Computed values

Within HSE06, Ba3SnSe3Cl2 (P63/mcm) is found to have a calculated least direct gap of 2.20 eV.

Ni2P2O7 (P-31m) was studied in r²SCAN+rVV10, where its net magnetic moment equals 0.0 μB per atom.

Within r²SCAN+rVV10, Zn4Te3Se (P-4m2) is found to have a volume of 27 Å³ per atom.

ZrTiTe (P4/nmm) was studied in r²SCAN+D4, where its formation energy equals -0.6 eV per atom.